First-principles data

| compound | symmetry | case | functional | remark | result |
|---|---|---|---|---|---|
| aqueous cleavage of the Si-P bond of SiH2(OH)-PH2 (a cluster model of phosphorus-doped silicon) by water | - | in neat water with 3 additional explicit waters, associative route | r2SCAN-D4/SMD//B3LYP-D4 | this method missed its lab check | Gibbs energy of the reactant complex relative to the separated reactants (25 °C) 13.8 kJ/mol; Gibbs energy of the first transition state relative to the separated reactants (Si-O forms and 3 H transfers, 25 °C) 77.1 kJ/mol; Gibbs energy of the intermediate relative to the separated reactants (adduct, 25 °C) 70.7 kJ/mol; Gibbs energy of the second transition state relative to the separated reactants (Si-P breaks and 3 H transfers, 25 °C) 82.8 kJ/mol; Gibbs energy of the product complex relative to the separated reactants (25 °C) -62.7 kJ/mol |
| Ga in place of one Co atom 0.7 Å below the Si-terminated CoSi2(111) surface | - | Ga relaxes off the site | rev-vdW-DF2 | this method missed its lab check on pure metals; the thin clean slab is slightly more stable with its upper planes slid | substitution energy (Ga taken from gaseous GaH3 minus 3/2 H2, Co returned to ferromagnetic solid Co) -0.50 eV; segregation energy (from the like site 3.8 Å deep, negative if this site is favored) -1.31 eV |
| hydroxylated (-111) surface of monoclinic ZrO2 with 4.5 bridging OH groups per nm² | - | band of the bend of OH bonded to two Zr (one mode per cell) at the reacting site before the step O-H* + SiMe3(NMe2) → O-SiMe3* + HNMe2, 1.3 nm² supercell | rev-vdW-DF2 | such values missed their lab check in r2SCAN+rVV10 | harmonic wavenumber 753 cm-1 |
| monoclinic hafnium(IV) oxide | P2_1/c | substitutional Ru impurity at the Hf site (Ru_Hf), N↑ − N↓ equivalent to 1 μB at q = -1 and 0 μB at q = -2 | HISS | such values missed their lab check | relaxation energy (charge -1, from the geometry of charge -2) 1.01 eV; Huang Rhys factor (charge -1, from the geometry of charge -2) 20; effective phonon energy (charge -1, along the -1/-2 configuration coordinate) 44 meV; relaxation energy (charge -2, from the geometry of charge -1) 0.97 eV; Huang Rhys factor (charge -2, from the geometry of charge -1) 20; effective phonon energy (charge -2, along the -1/-2 configuration coordinate) 42 meV |
| titanium(III) nitride | Fm-3m | (111)-oriented surface, relaxed 1×1 slab, t = 17.1 Å, layer spacing d = 1.22 Å at the cut, as-cleaved N/Ti surfaces, Ti at 2.33 Å inward of the outermost atom on the Ti surface | r²SCAN | r2SCAN probably overstates the clean faces' magnetism | outward displacement from the bulk site 0.03 Å; lateral displacement from the bulk site 0.00 Å; Bader charge 1.79 e; shortest Ti-N distance 2.112 Å; atomic magnetic moment 0.10 μB |
| gas-phase dissociation SiCl3(NHtBu) → SiCl2(NHtBu) + Cl | - | - | B2GP-PLYP-D3(BJ)//ωB97X-D3(BJ) | not checked against measurements | bond dissociation energy at 0 K 4.69 eV |
| a-Al2O3 slab with 7.2 surface OH per nm² | - | Si3H8 adsorbed, at a gas pressure of 10 Pa, in a 1.11 nm² simulation cell | transition-state theory on r2SCAN+rVV10 | not checked against measurements; includes a surface proton's move; one patch of a glass that a learned potential made; the slab has a lower form | log10 of the equilibrium fractional coverage by the intact molecule, ignoring reactions (250 °C) -6.1 |
| tungsten hemicarbide | P-31m | vacancy-mediated migration of Co, on the W sublattice, in a pair with one W vacancy | r²SCAN | - | Bader charge of Co (at the transition state) 0.30 e; magnetic moment of Co (at the transition state) 1.46 μB; relaxation volume (at the transition state) -7.0 Å³; shortest Co-C distance (at the transition state) 2.04 Å; shortest Co-W distance (at the transition state) 2.59 Å |
| gas-phase dissociation AsH(OMe) → As(OMe) + H | - | - | CCSD(T)//ωB97X-D3(BJ) | not checked against measurements | bond dissociation energy at 0 K 2.83 eV |
| Si-terminated C49-TiSi2(021) slab (cell edges a < c < b) with adsorbed Si2Cl6 | - | - | RPBE//rev-vdW-DF2 | the same calculation in rev-vdW-DF2 missed its lab check | adsorption energy (negative if bound) 0.40 eV; formation energy (against HCl(g), SiH4(g) and H2(g)) -3.62 eV |
| polar orthorhombic (Pca21) ZrO2 with Y on 6.25% of the cation sites and compensating vacancies on 1.56% of the O sites | - | (001) epitaxial film, +1% biaxial strain, alloy modeled by one Zr30Y2O63 SQS | r²SCAN | not checked against measurements | theoretical band gap (counting any defect levels) 3.80 eV |
| copper (110) (clean starting surface, added chlorine coverage 1.4 nm⁻²) | - | recoil ejection of CuCl from the surface, kick along the outward normal to the group CuCl as a whole with ligands that it shared with its neighbours, which has 7 Cu-Cu and 1 Cl-Cu bonds to the surface and whose Cu lies 1.83 Å below the highest atom, 0.72 nm² cell at 0 K | r2SCAN molecular dynamics | not checked against measurements | outward kinetic energy left to the CuCl once it has escaped (estimated after a recoil of 4.452 eV) 0.01 eV; outward kinetic energy left to the CuCl once it has escaped (estimated after a recoil of 6.4 eV) 2.06 eV |
| Lu,Nb-codoped polar orthorhombic HfO2 (Pca2₁) with 3.12% Lu and 3.12% Nb on the cation sites | - | stress-free boundary conditions, one quasirandom Hf30LuNbO64 simulation cell, whole-cell polarization switching that swaps polar and spacer layers | r2SCAN+rVV10 | not checked against measurements; another path to the same state is lower | switching barrier 88.0 meV per formula unit |
| a 5-layer stack of MoS2 in AbA CaC BcB CbC BcB stacking | - | sites lettered from the bottom, anions in capitals | LDA | not checked against measurements | lattice constant (fixed at the lone layer's) 3.120 Å; electrostatic potential step (vacuum above minus below) 166.4 mV; out-of-plane 2D polarization (positive upward) 1.473 pC/m |
| gaseous Ge(O)H⁺ | - | singlet, rearranged, cation of: hydridooxogermanium | ωB97X-D3(BJ) | - | harmonic wavenumber (mode 1 of 4 in ascending order) 181 cm-1; harmonic wavenumber (mode 2 of 4 in ascending order) 190 cm-1; harmonic wavenumber (mode 3 of 4 in ascending order) 912 cm-1; harmonic wavenumber (mode 4 of 4 in ascending order) 3855 cm-1 |
| TiO2 in the rutile structure | - | (111) layer strained 25% of the way to a lattice match with WO2, symmetry C2/c, ideal rutile parent-cell axes, a ≤ b | r2SCAN+rVV10 | this method missed its lab check; r2SCAN+rVV10 missed a lab check of how strain shifts anatase's soft mode; undoped rutile TiO2 comes out much too soft | soft-mode frequency along a 96 cm-1; soft-mode frequency along b 96 cm-1; soft-mode frequency along c 82 cm-1; soft-mode share of the ionic permittivity along a 0.26; soft-mode share of the ionic permittivity along b 0.26; soft-mode share of the ionic permittivity along c 0.34 |
| C interstitial at the 53° asymmetric GB (12 -10 -2 3)/(-4 -6 10 13) in hcp Ru | - | MLIP stability rank 117/123 (rank 1 most stable), solute coverage 0.77 atoms/nm² | RPBE | not checked against measurements | segregation energy from its most stable site in bulk Ru (negative if bound) 0.60 eV |
| Cl atom loss from gaseous SeCl3 to form SeCl2 | - | - | r2SCAN-D4//ωB97X-D3(BJ) | not checked against measurements | bond dissociation energy at 0 K 1.48 eV |
| (110)-oriented germanium in which every top surface atom carries one H atom | - | etch step (*Ge)(*GeH)2GeH + HF(g) + H2O(g) → (*Ge)(*GeH)GeHF + *GeH2 + H2O(g) (HF breaking the Ge-Ge chain bond, with H2O as the proton's relay), 1.36 nm² supercell | r2SCAN+rVV10 | - | zero-point correction to the activation barrier (from the adsorbed state) -0.05 eV; zero-point correction to the transition-state energy (relative to the separated reactants) 0.09 eV; zero-point correction to the co-adsorption energy of both molecules before reaction 0.14 eV; zero-point correction to the reaction energy (from the separated reactants to the separated products) 0.02 eV |
| polar orthorhombic (Pca21) ZrO2 with Ga on 12.5% of the cation sites and compensating vacancies on 3.12% of the O sites | - | stress-free, one quasi-random Zr28Ga4O62 cell, uniform polarization reversal with oxygen crossing the cation planes, through Pbcm | r2SCAN+rVV10 | not checked against measurements; the polar phase is strongly distorted; includes an atom's hop to another site | switching barrier 140.1 meV per formula unit; energy of the reversed state relative to the start, with the dopants left in place 22.9 meV per formula unit; spontaneous polarization (half the charge switched along c) 77.7 μC/cm² |
| molybdenum | Im-3m | H interstitial at the (112) coherent twin boundary | r²SCAN | - | Bader charge of H (on the lowest site in the fault) -0.49 e; distance from H to its nearest atom (on the lowest site in the fault) 1.952 Å; Bader charge of H (far from the fault) -0.56 e; distance from H to its nearest atom (far from the fault) 1.834 Å; relaxation volume (far from the fault) 3.0 Å³ |
| ring species CH2CH2CH2CHCH adsorbed on hexagonal-phase MoSi2(10-11) with Si as the outermost layer | - | - | rev-vdW-DF2 | this method missed its lab check on binding energies | harmonic free energy of adsorption at 10 Pa (200 °C) -0.07 eV; harmonic free energy of adsorption at 10 Pa (300 °C) 0.21 eV; harmonic free energy of adsorption at 10 Pa (400 °C) 0.49 eV |
| H_i defect in amorphous In-Ga-Zn oxide, cation ratio In:Ga:Zn = 3:1:1 | - | Δμ = 0 relative to ½H2, EF = CBM, sample 8 with 168 atoms | HSE | a learned potential made the glass; not checked against measurements; the trap may ionise in a larger cell | formation energy at the most stable site (charge -1, as a hydroxyl beside two trapped electrons) 0.30 eV |
| clean Co(0001) | - | reaction [C2H5O]* + HfCl4 → Cl* + [C2H5O]HfCl3 at a full inhibitor layer of ethanol (bound by EtOH → C2H5O* + ½ H2; 5.4 per nm²), at a gas pressure of 10 Pa, in a 1.47 nm² simulation cell | transition-state theory on r2SCAN+rVV10 | not checked against measurements; a lower path may exist; from a constrained structure, not a true saddle; the top may be a constrained point on the way into the layer; with estimated vibrations | log10 of the net rate per site in s⁻¹, ignoring competing reactions (150 °C) -6.3; log10 of the net rate per site in s⁻¹, ignoring competing reactions (250 °C) -5.0; log10 of the net rate per site in s⁻¹, ignoring competing reactions (350 °C) -4.1 |
| gas-phase reaction [InCl2(OH)]2 → 2 InCl2(OH) | - | - | r2SCAN-D4//PBE0-D3(BJ) | not checked against measurements | dissociation enthalpy at 298 K 219.3 kJ/mol |
| amorphous multicomponent oxide with In, Ga and Zn cations in a mole ratio of 2:1:1 | - | In atom (bonded to 5 O; 3.88 Å from the defect) (the higher in shift of 2 such) at an O vacancy holding one H (charge +1; as H on metal; the missing O was bonded to 1 In, 1 Ga and 2 Zn; nearest metals In at 1.9 Å, Zn at 2.0 Å, Zn at 2.1 Å, Ga at 2.2 Å and Ga at 3.6 Å) | r²SCAN | not checked against measurements; a learned potential made the glass; without the cell's charged background, about 0.2 eV higher per unit of positive charge; with the core hole its sign may differ | initial-state In 1s binding-energy shift (relative to its element's mean in the defect-free film) 0.36 eV; initial-state In 1s binding-energy shift (relative to the same atom without the defect) 0.12 eV |
| gallium monoarsenide | F-43m | biaxial tension, εxx = εyy, σzz = 0, z ⊥ (100) | r²SCAN | - | volume change (at 22% biaxial strain) 8.6 %; volume change (at 22.5% biaxial strain) 7.4 %; volume change (at 23% biaxial strain) 1.8 % |
| the aqueous cleavage of the Si-O bond of Si(OSiH3)2(OCH3)-OSiH3 (a cluster model of SiO2) by HF with H3O⁺ | - | 3 further explicit waters, etchant at 1 mol/L, its parts already together, associative path | r2SCAN-D4/SMD//B3LYP-D4 | this method missed its lab check | Gibbs energy of the reactant complex relative to the separated reactants (25 °C) 19.5 kJ/mol; Gibbs energy of the first transition state relative to the separated reactants (Si-F forms and 3 H transfers, 25 °C) 61.8 kJ/mol; Gibbs energy of the first intermediate relative to the separated reactants (adduct, 25 °C) 28.7 kJ/mol; Gibbs energy of the second transition state relative to the separated reactants (2 H transfers, 25 °C) 45.5 kJ/mol; Gibbs energy of the second intermediate relative to the separated reactants (adduct, 25 °C) 45.7 kJ/mol; Gibbs energy of the third transition state relative to the separated reactants (Si-O breaks, 25 °C) 46.7 kJ/mol |
| Ce-doped monoclinic Hf0.5Zr0.5O2 (P21/c) with 3.12% of cation sites substituted | - | fully relaxed Zr16Hf15CeO64 supercell, one special quasi-random structure | LDA | not checked against measurements | mean optical permittivity 5.22 |
| the reaction SiCl3F* → SiCl3* + F* on Si-terminated NiSi2(111) | - | - | RPBE//rev-vdW-DF2 | only an estimate, as no saddle converged | energy of the transition state relative to the gas-phase reactant 1.20 eV |
| reactant adduct in the vapor-phase ligand-exchange step Zn(C2H5)2 + Al(CH3)3 → Zn(C2H5)(CH3) + Al(C2H5)(CH3)2 | - | spin singlet | ωB97X-D3(BJ) | - | entropy at 298 K and 1 bar relative to the separated reactants -177.7 J/(mol K); total Hirshfeld charge on the first reactant's atoms 0.17 e |
| Ni3Hf | R-3m | structure optimized with r2SCAN | r2SCAN+SOC + Boltzmann transport with a constant mean free path | not checked against measurements | transverse orbital magnetoresistance Δρ/ρ (averaged over three axes, with field times mean free path at 100 T nm) 1.0 %; transverse orbital magnetoresistance Δρ/ρ (averaged over three axes, with field times mean free path at 1000 T nm) 41 %; longitudinal orbital magnetoresistance Δρ/ρ (averaged over three axes, with field times mean free path at 100 T nm) 0.41 %; longitudinal orbital magnetoresistance Δρ/ρ (averaged over three axes, with field times mean free path at 1000 T nm) 12 % |